Calculated properties

crystal  symmetry  system  theory  remark  median energy of the optical transitions [eV]
Li1 N1 S1 Sr2  P4/mmm, no. 123  on the lattice of LiCa2NS  rMGGAC  doubtful: so small a gap may close between the k-points  5.772
Rb2NaIrO6  Fm-3m  -  r2SCAN  doubtful: two programs disagree under PBEsol  1.952
delafossite YCuO₂  R3̄m, no. 166  -  EV93  -  6.543
Au1 Ba2 O4 Tl1  P4/mmm, no. 123  on the lattice of Ba2AuInO4  rMGGAC  -  6.821